Computed values

| formula | space group | case | method | remark | result |
|---|---|---|---|---|---|
| OH-terminated a-MoO3 (4.1 OH/nm²) as a model for molybdenum native oxide | - | reaction [C6H6N]* + HfCl4 → Cl* + [C6H6N]HfCl3 at a full inhibitor layer of aniline (bound by aniline + OH* → C6H6N* + H2O; 2.7 per nm²), less one molecule per cell,, in-plane cell area 1.46 nm² | r2SCAN+rVV10 | not checked against measurements; a structure isn't fully relaxed; one patch of a glass that a learned potential made | energy of the separated products relative to the separated reactants 1.03 eV |
| rhombohedral indium gallium zinc oxide (ZnInGaO4) | No. 160 | substitutional bismuth impurity at the indium site (BiIn) | DD-RSH-CAM | spin-orbit coupling matters here, and is left out; the host's gap may be too wide | ε(2+/0) − Ev 2.75 eV; Ec − ε(2+/0) 1.72 eV |
| TiN(100) (clean surface) | - | bis(cyclopentadienyl)ruthenium adsorbed on a full inhibitor layer of bis(dimethylamino)dimethylsilane (bound by SiMe2(NMe2)2 → SiC4H12N* + C2H6N*; 1.1 per nm²), less one molecule per cell,, 1.78 nm² periodic slab, gas held at 10 Pa | transition-state theory on rev-vdW-DF2//r2SCAN+rVV10 | not checked against measurements; with estimated vibrations | log10 θeq of the intact molecule at 250 °C, neglecting reactions -6.5 |
| pristine m-HfO2(-111) | - | ordered monolayer of the thiol C6H6S (R-SH → RS* + H*, R = phenyl, H* on a surface anion), surface density 4.58 molecules per nm², 2 in each cell | BEEF-vdW on rev-vdW-DF2 geometries | not checked against measurements; protons moved, so the layer isn't quite the equation's product | energy of reaction per attached molecule starting from the unfunctionalised substrate and the gas (negative if downhill) -0.80 eV |
| gaseous TiCl3(SMe) | - | name: trichloro(methanethiolato)titanium | r2SCAN-D4//ωB97X-D3(BJ) | not checked against measurements | vertical ionization energy 9.53 eV; IP_ad 9.12 eV; vertical EA 1.77 eV; EA_adiab 2.26 eV; VDE of the anion 2.51 eV |
| dried amorphous SiO2, with strained, exposed Si and 1.4 free OH per nm² | - | surface Si atom (bonded to 3 O, and to F of the adsorbate; 0.9 Å below the adsorbate-free surface's top heavy atom) beside reacted NF3 (split into FNO (with O from the slab, with no bond to the surface) and 2 × F (on Si)), coverage 0.69 per nm² | r2SCAN+rVV10 | one small patch, and a learned potential made the glass; the surface is metastable, as it has a lower form; other products may be lower | min. Si-O bond distance 1.62 Å; longest Si–O bond length 1.64 Å; surface–adsorbate Si–F bond length 1.57 Å |
| the reaction ring-C6* → chain-C6* on Al-terminated Al3Ti(110) | - | chain-C6: a chain of bare carbon atoms, ring-C6: a ring of bare carbon atoms | r2SCAN+rVV10//rev-vdW-DF2 | not checked against measurements; the surface itself rearranges | ΔE_rxn (species adsorbed separately) -0.83 eV |
| thermal ALD recipe for CoAl that doses Co(acac)3 first, Al(CH3)3 second and H2 last onto (110)-oriented, Al/Co-terminated CoAl | - | doses: 10 Pa for 2 s then 100 Pa for 10 s then 100 Pa for 10 s, with 5 s purges, acac: acetylacetonate | a mean-field microkinetic model on rev-vdW-DF2 (worse than guessing on published processes) | this model missed its lab check; the model has no sink for the precursor's carbon, so any that stays limits growth; no growth of CoAl, with solid Al2O3 favoured; that may be false, as this functional puts deposition too far uphill | net Al gain per ALD cycle at a substrate temperature of 100 °C 0.00 atoms/nm²; net Co gain per ALD cycle at a substrate temperature of 100 °C 0.00 atoms/nm² |
| substitutional C at the Nb site 4.1 Å below the Si-terminated NbSi2(10-12) surface | - | relaxed C position: off-site | rev-vdW-DF2 | this method missed its lab check on pure metals | E_sub (C from CH4(g) − 2 H2(g), Nb to Nb(s)) 6.80 eV |
| Mo | Im-3m | under a constant hydrostatic pressure of 8 GPa, in tension along [111], other stresses relaxed, stress and strain counted from the hydrostatic state | r2SCAN meta-GGA | - | transverse strain ε⊥ orthogonal to [1-10] and the load under an applied tensile strain of 15% -4.4 %; transverse strain ε⊥ orthogonal to [1-10] and the load under an applied tensile strain of 17.5% -5.0 %; transverse strain ε⊥ orthogonal to [1-10] and the load under an applied tensile strain of 20% -5.5 %; transverse strain ε⊥ orthogonal to [1-10] and the load under an applied tensile strain of 22.5% -6.1 %; transverse strain ε⊥ orthogonal to [1-10] and the load under an applied tensile strain of 25% -6.8 %; transverse strain ε⊥ orthogonal to [1-10] and the load under an applied tensile strain of 27.5% -7.5 % |
| Mo(NH)Cl_ads + H_ads → Mo(NH)_ads + HCl_ads on Mo2N(001) (β phase, Mo/N-terminated) | - | - | optB88-vdW//rev-vdW-DF2 | this method puts whole depositions too far uphill; the program warned about an electronic state | ΔE_rxn (species adsorbed separately) 2.83 eV |
| amorphous GaZnO_x (Ga/Zn = 2/1) | - | Ga atom (with a share of the trapped electrons; neighbours O at 1.90, 1.95 and 1.95 Å; nearest metal Ga at 2.50 Å; 1.09 Å from the defect) at an O vacancy holding one H (charge -1; as H on metal; the missing O was bonded to 2 Ga and 2 Zn; nearest metals Ga at 1.1 Å, Ga at 1.7 Å, Zn at 2.5 Å, Ga at 3.2 Å and Zn at 3.4 Å) | r2SCAN meta-GGA | not checked against measurements; a learned potential made the glass; metals trap two of the electrons, and in HSE06 such forms are almost never as stable as charge +1; includes a lasting rearrangement of the glass; without the cell's charged background, about 0.2 eV higher per unit of positive charge; with the core hole its sign may differ | Ga 1s XPS binding energy shift (initial-state approximation) referenced to the mean of all Ga sites in the defect-free film 0.11 eV; initial-state ΔBE(Ga 1s) vs. the same atom without the defect 0.42 eV |